low-density a-InGaZnO4 model with ρ = 5.53 g·cm⁻³, O atom (of a hydroxyl; neighbours Ga at 1.98 Å (which has 5 O), Zn at 2.04 Å (5 O), Ga at 2.26 Å (5 O); H at 0.967 Å; 0.97 Å from the defect) at interstitial H (charge +1; as a hydroxyl; nearest metals Zn at 2.4 Å, Ga at 2.6 Å, Ga at 2.6 Å, In at 3.1 Å and Zn at 3.2 Å), spectral broadening 1 eV, measured ZnO peak used as the energy calibration standard by r²SCAN with half a core hole (remark: such values missed their lab check; a learned potential made the glass) → leading-edge position of the O K-edge XAS at σ_abs = 0.25 Mb 534.21 eV, spectral centroid E_c of the oxygen K-edge absorption in the range 528 to 548 eV 540.26 eV, X-ray absorption peak energy E_p (O K edge, 1st of 4 peaks) 537.2 eV, hν at the 2nd of 4 O K-edge absorption maxima 539.7 eV, O K-edge XAS peak energy E_peak (3rd of 4) 541.5 eV, O K-edge XANES peak energy (peak 4 of 4) 546.9 eV